Calculated properties

With rev-vdW-DF2, we obtain for Ge4SSe2Te in Pm a directionally averaged hole effective mass (harmonic mean) of 0.315 m0.
Calculations on SnSi7C8 in Pm (under +4.5% shear between [010] and [001]) with GFN1-xTB (tight binding) yield a directionally averaged hole effective mass (harmonic mean) of 1.112 m0, an E(ε) − E(0) of 7.457 meV atom⁻¹ and a shear stress of 4.612 GPa.